Computed values

Task: estimate the r2SCAN+rVV10 with HSE06 band edges result for the point defect La(Tl) in TlLaGeSe4 (Pbca, No. 61) (under the most favorable growth conditions for the defect) (remark: further charges may be stable).
Answer: formation energy (charge +2, Fermi level at VBM) -0.55 eV and formation energy (charge 0, Fermi level at VBM) 1.99 eV